CaMg2Hg intermetallic (space group Cmcm, no. 63) | r²SCAN | density ρ 4.71 g/cm^3 | decomposition energy (negative if stable) 4 meV atom⁻¹ | E_coh 1.82 eV/atom | electronic DOS g(E_F) 0.54 per eV per atom
antimony telluroiodide (SbTeI) (space group C2/m, no. 12) | r²SCAN+D4 | density ρ 5.74 g/cm^3 | decomposition energy (negative if stable) -24 meV atom⁻¹ [lab value: SbTeI (orthorhombic): density = 5.96 g/cm³ (X-ray density)]
Rb3TaO4 (space group R3m) | r²SCAN | density ρ 4.72 g/cm^3
CsRbCoH5 (cesium rubidium cobalt hydride) (space group Ama2, no. 40) | r²SCAN | density ρ 3.39 g/cm^3 | E_coh 2.42 eV/atom
K3TeF (space group Pm-3m) | r²SCAN | density ρ 3.02 g/cm^3 | decomposition energy (negative if stable) -39 meV atom⁻¹ | E_coh 3.09 eV/atom
PdCu3H (palladium copper hydride) (space group Pm-3m, no. 221) | r²SCAN | density ρ 9.55 g/cm^3 | decomposition energy (negative if stable) 110 meV atom⁻¹ | E_coh 3.60 eV/atom | electronic DOS g(E_F) 0.28 per eV per atom
CsKPt (space group P63/mmc) | r²SCAN+rVV10 | density ρ 6.30 g/cm^3 | E_coh 2.64 eV/atom
LuBi2O4Cl (space group P4/mmm, no. 123) | r²SCAN+D4 | density ρ 8.86 g/cm^3
LiScZrAl3 intermetallic (space group R-3m, no. 166) | r²SCAN | density ρ 3.47 g/cm^3 | E_coh 4.09 eV/atom | electronic DOS g(E_F) 0.489 per eV per atom
potassium zinc phosphate (KZnPO4) (space group P6_3, no. 173) | r²SCAN | density ρ 3.23 g/cm^3 | decomposition energy (negative if stable) 8 meV atom⁻¹ | E_coh 4.75 eV/atom
alpha-sodium disilicate | r²SCAN+rVV10 | density ρ 2.54 g/cm^3 | decomposition energy (negative if stable) 8 meV atom⁻¹ | E_coh 5.65 eV/atom [lab value: density = 2.48 g/cm³ (α, high-temperature orthorhombic)]
Ga7Zr3N10 (gallium zirconium nitride) (space group R3m, no. 160) | r²SCAN | density ρ 6.39 g/cm^3 | E_coh 5.20 eV/atom | electronic DOS g(E_F) 0.118 per eV per atom
Tm2Zn17 intermetallic (space group R-3m, no. 166) | r²SCAN | density ρ 8.32 g/cm^3 | decomposition energy (negative if stable) -26 meV atom⁻¹ | electronic DOS g(E_F) 0.21 per eV per atom
YBeAl2B (space group I4mm) | r²SCAN | density ρ 3.79 g/cm^3 | E_coh 4.62 eV/atom | electronic DOS g(E_F) 0.086 per eV per atom
KAs4O6I (space group P6/mmm, no. 191) | rev-vdW-DF2 | density ρ 4.17 g/cm^3 | decomposition energy (negative if stable) -42 meV atom⁻¹
LaAuZnAsP (space group P3m1) | PBE | density ρ 7.64 g/cm^3 | decomposition energy (negative if stable) 10 meV atom⁻¹ | E_coh 3.72 eV/atom | electronic DOS g(E_F) 0.03 per eV per atom
ilmenite-type TiSnO3 | optB86b-vdW | density ρ 4.62 g/cm^3
LaRe4Ge2 (lanthanum rhenium germanide) (space group Cmmm, no. 65) | r²SCAN | density ρ 13.41 g/cm^3 | decomposition energy (negative if stable) -5 meV atom⁻¹ | electronic DOS g(E_F) 0.41 per eV per atom
ScMgAu2 intermetallic (space group Fm-3m, no. 225) | PBEsol | density ρ 10.68 g/cm^3 | electronic DOS g(E_F) 0.49 per eV per atom
HgNbO3 (space group I4122) | r²SCAN | density ρ 7.43 g/cm^3 | decomposition energy (negative if stable) 15 meV atom⁻¹ | E_coh 5.23 eV/atom
YScAu2Si2 (space group P-6m2) | r²SCAN | density ρ 8.55 g/cm^3 | E_coh 4.92 eV/atom | electronic DOS g(E_F) 0.194 per eV per atom
Pr3Ga5O12 (praseodymium gallium oxide) (space group Pm, no. 6) | r²SCAN | density ρ 6.85 g/cm^3 | decomposition energy (negative if stable) 83 meV atom⁻¹ [lab value: Pr3Ga5O12 (garnet, Ia-3d): density = 6.4 g/cm³]
niobium dioxyfluoride (NbO2F) (space group Cc, no. 9) | r²SCAN+rVV10 | density ρ 4.31 g/cm^3 | E_coh 6.32 eV/atom [lab value: NbO2F (cubic, Pm-3m): density = 4 g/cm³ (298 K)]
Co3OsSb12 (cobalt osmium antimonide) (space group R-3, no. 148) | r²SCAN | density ρ 7.96 g/cm^3 | decomposition energy (negative if stable) 21 meV atom⁻¹ | E_coh 3.40 eV/atom | electronic DOS g(E_F) 0.55 per eV per atom
AlB2-type ThAl2 | r²SCAN+rVV10 | density ρ 6.80 g/cm^3 | decomposition energy (negative if stable) -56 meV atom⁻¹ | E_coh 5.10 eV/atom | electronic DOS g(E_F) 0.16 per eV per atom [lab value: density = 6.822 g/cm³ (X-ray density)]
Zr2NbH2 (zirconium niobium hydride) (space group I4/mmm, no. 139) | r²SCAN | density ρ 6.61 g/cm^3 | decomposition energy (negative if stable) 144 meV atom⁻¹ | E_coh 4.74 eV/atom | electronic DOS g(E_F) 0.79 per eV per atom
Rb2PdTe2 (space group Immm) | r²SCAN+rVV10 | density ρ 5.12 g/cm^3 | decomposition energy (negative if stable) -31 meV atom⁻¹ | E_coh 3.16 eV/atom
CaMgGa3 intermetallic (space group I-4m2, no. 119) | r²SCAN | density ρ 4.41 g/cm^3 | decomposition energy (negative if stable) -10 meV atom⁻¹ | E_coh 2.90 eV/atom | electronic DOS g(E_F) 0.21 per eV per atom
bismuth tantalate (BiTaO4) (space group P2/c, no. 13) | r²SCAN+rVV10 | density ρ 9.55 g/cm^3 | E_coh 6.17 eV/atom [lab value: BiTaO4 (phase not stated): density = 9.149 g/cm³ (from XRD lattice parameters)]
Ti2Cd intermetallic (space group I4/mmm, no. 139) | r²SCAN | density ρ 6.34 g/cm^3 | decomposition energy (negative if stable) -37 meV atom⁻¹ | E_coh 3.56 eV/atom | electronic DOS g(E_F) 0.56 per eV per atom
TlCu2TaS4 (thallium copper tantalum sulfide) (space group Ama2, no. 40) | r²SCAN+rVV10 | density ρ 5.89 g/cm^3 | decomposition energy (negative if stable) 0 meV atom⁻¹ | E_coh 4.65 eV/atom
Cs2LiSbCl6 (space group Fm-3m, no. 225) | r²SCAN+rVV10 | density ρ 3.57 g/cm^3 | decomposition energy (negative if stable) -3 meV atom⁻¹ | E_coh 3.25 eV/atom